Simulation summary

Calculations on Sc_Hf–V_O complex at the 180° (010) domain wall in orthorhombic Pca2_1 Hf₀.₅Zr₀.₅O₂ (with the tetragonal pattern reversed and the polar layers in register, which is locally Pbca, cations ordered in planes that alternate along c, charge +1, defect at (0, 0, 0) and (0.25, -0.25, 0.25) of the non-polar parent's cell, 3-fold O site, one defect per 53 Å² of wall) with LDA on r²SCAN+rVV10 geometries (remark: not checked against measurements; uncorrected for its images' field, which can attract the wall) yield a defect–domain-wall binding energy (positive = attractive) of 0.003 eV and an absolute difference in defect energy between the two domains of 0.001 eV.
Calculations on the N-for-O substitution at a (011)-plane 90° domain wall with head-to-tail polarization in the Pca2_1 phase of Hf₀.₅Zr₀.₅O₂ (a twin that exchanges b and c, by the operation (a,c,b), cations ordered in planes that alternate along a, charge -1, defect at (0.25, 0.75, 0.75) of the non-polar parent's cell, 3-fold O site, one defect per 75 Å² of wall) with LDA on r²SCAN+rVV10 geometries (remark: not checked against measurements; the periodic cell distorts the wall's potential step; the wall slides freely from some places; uncorrected for its images' field, which can attract the wall) yield a defect–domain-wall binding energy (positive = attractive) of 0.128 eV.
With r²SCAN+rVV10, we obtain for Hf in place of Ga at the 180° domain wall on (10-10) in wurtzite GaN (the zigzag inversion boundary IDB*, charge +1, one defect per 99 Å² of wall) (remark: not checked against measurements; uncorrected for its images' field, which can attract the wall) a defect–domain-wall binding energy (positive = attractive) of 0.081 eV and an absolute difference in defect energy between the two domains of 0.000 eV.
With LDA on r²SCAN+rVV10 geometries, we obtain for paired Mg_Al and V_N at the 180° DW on (101̄0) in wz-AlN (IDB* (zigzag) domain wall, defect charge +2, positions (0.333, 0.667, 0) and (0.333, 0.667, -0.5) in units of the non-polar parent lattice vectors, 93 Å² of wall per defect) (remark: not checked against measurements; uncorrected for its images' field, which can attract the wall) a defect–domain-wall binding energy (positive = attractive) of 0.498 eV and an absolute difference in defect energy between the two domains of 0.178 eV.
With r²SCAN+rVV10, we obtain for La substituting for Hf at the 180° domain wall on (010) in ferroelectric orthorhombic (Pca2_1) HfO₂ (tetragonal motif maintained across the boundary, polar layers not offset, defect with charge -1 at (0, 0, 0) in the paraelectric parent cell, 53 Å² of boundary per defect) (remark: not checked against measurements; uncorrected for its images' field, which can attract the wall) a defect–domain-wall binding energy (positive = attractive) of 0.273 eV and an absolute difference in defect energy between the two domains of 0.000 eV.
Calculations on the Fe_Ti–V_O pair at a (100)-oriented 180° domain wall of tetragonal BaTiO₃ (with a and b clamped to SrTiO3, charge +1, defect at (0.5, 0.5, 0.5) and (0.5, 0.5, 0) of the non-polar parent's cell, one defect per 65 Å² of wall) with LDA on r²SCAN+rVV10 geometries (remark: not checked against measurements; the defect partly reverses its neighbours; uncorrected for its images' field, which can attract the wall) yield a defect–domain-wall binding energy (positive = attractive) of 0.030 eV and an absolute difference in defect energy between the two domains of 0.026 eV.
With PBEsol on r²SCAN+rVV10 geometries, we obtain for Zr substituting for Hf at the 180° domain wall on (010) in ferroelectric orthorhombic (Pca2_1) HfO₂ (opposite tetragonal-mode signs in the two domains, no polar-layer offset (locally Pbca), q = 0, defect at nonpolar parent coordinates (0, 0, 0), 53 Å² of DW per defect) (remark: not checked against measurements) a defect–domain-wall binding energy (positive = attractive) of 0.000 eV and an absolute difference in defect energy between the two domains of 0.000 eV.
With r²SCAN on r²SCAN+rVV10 geometries, we obtain for La_Hf–V_O complex at the 180° (100) domain wall in orthorhombic Pca2_1 Hf₀.₅Zr₀.₅O₂ (cation-ordered with planes alternating along c, tetragonal motif reversed, polar layers in registry, wall area per complex 51 Å², charge state +1, constituents at (0, 0, 0) and (-0.25, -0.25, 0.25) in the nonpolar reference structure, 3-fold site on the O sublattice) (remark: not checked against measurements; a lower state, in which the wall leaves or distant rows reverse, isn't counted; the wall slides freely from some places; the wall is held partway through a step, so it depends on the defects' spacing; uncorrected for its images' field, which can attract the wall) a defect–domain-wall binding energy (positive = attractive) of 1.080 eV.
With PBEsol on r²SCAN+rVV10 geometries, we obtain for a vacancy of Pb paired with a vacancy of O at the 180° domain wall on (100) in tetragonal PbTiO3 (with a and b clamped to SrTiO3, charge 0, defect at (0, 0, 0) and (-0.5, 0, -0.5) of the non-polar parent's cell, one defect per 65 Å² of wall) (remark: not checked against measurements) a defect–domain-wall binding energy (positive = attractive) of 0.238 eV and an absolute difference in defect energy between the two domains of 0.401 eV.
With HSE06 on r²SCAN+rVV10 geometries, we obtain for Si substituting for Hf at the 180° domain wall on (010) in ferroelectric orthorhombic (Pca2_1) Hf₀.₅Zr₀.₅O₂ (with the tetragonal pattern kept and the polar layers in register, cations ordered in planes that alternate along c, at -2% biaxial strain across the polar axis, charge 0, defect at (0, 0, 0) of the non-polar parent's cell, one defect per 53 Å² of wall) (remark: not checked against measurements; the wall slides freely from some places) a defect–domain-wall binding energy (positive = attractive) of 0.789 eV.
Calculations on wz-GaN with V_Ga at the 180° DW on (101̄0) (zigzag-type IDB*, defect charge state -3, defect coverage of one per 99 Å² of wall) with r²SCAN+rVV10 (remark: not checked against measurements; uncorrected for its images' field, which can attract the wall) yield a defect–domain-wall binding energy (positive = attractive) of 0.640 eV and an absolute difference in defect energy between the two domains of 0.000 eV.
With r²SCAN+rVV10, we obtain for Y substituting for Hf at the 180° domain wall on (010) in ferroelectric orthorhombic (Pca2_1) HfO₂ (with the tetragonal pattern reversed and the polar layers in register, which is locally Pbca, at +1% biaxial strain across the polar axis, charge -1, defect at (0, 0, 0) of the non-polar parent's cell, one defect per 53 Å² of wall) (remark: not checked against measurements; uncorrected for its images' field, which can attract the wall) a defect–domain-wall binding energy (positive = attractive) of 0.050 eV and an absolute difference in defect energy between the two domains of 0.000 eV.
With PBEsol on r²SCAN+rVV10 geometries, we obtain for two Sc atoms substituting for Al, paired, at the 180° domain wall on (112̄0) in wurtzite AlN (inversion domain boundary of armchair type, boundary area per complex 107 Å², charge state 0, constituents at (0.333, 0.667, 0) and (-0.667, -0.333, 0) in the nonpolar reference structure) (remark: not checked against measurements) a defect–domain-wall binding energy (positive = attractive) of 0.052 eV and an absolute difference in defect energy between the two domains of 0.000 eV.
Calculations on Mg in place of Al paired with O in place of N at the 180° domain wall on (11-20) in wurtzite AlN (the armchair inversion boundary, charge 0, defect at (0.333, 0.667, 0) and (-0.333, 0.333, 0) of the non-polar parent's cell, one defect per 107 Å² of wall) with PBEsol on r²SCAN+rVV10 geometries (remark: not checked against measurements) yield a defect–domain-wall binding energy (positive = attractive) of 0.104 eV and an absolute difference in defect energy between the two domains of 0.000 eV.
Calculations on an O vacancy at the 180° domain wall on (010) in polar orthorhombic (Pca2₁) HfO₂ (reversal of the tetragonal pattern with no offset of the polar layers, giving a local Pbca motif, +1 charge state, defect at (0.25, 0.25, 0.25) referred to the nonpolar parent lattice, oxygen site with 4-fold coordination, wall coverage of one defect per 53 Å²) with LDA on r²SCAN+rVV10 geometries (remark: not checked against measurements; uncorrected for its images' field, which can attract the wall) yield a defect–domain-wall binding energy (positive = attractive) of -0.001 eV and an absolute difference in defect energy between the two domains of 0.000 eV.
With PBEsol on r²SCAN+rVV10 geometries, we obtain for Mg in place of Al paired with Hf in place of Al at the 180° domain wall on (11-20) in wurtzite AlN (the armchair inversion boundary, charge 0, defect at (0.333, 0.667, 0) and (-0.667, -0.333, 0) of the non-polar parent's cell, one defect per 107 Å² of wall) (remark: not checked against measurements) a defect–domain-wall binding energy (positive = attractive) of 0.004 eV and an absolute difference in defect energy between the two domains of 0.000 eV.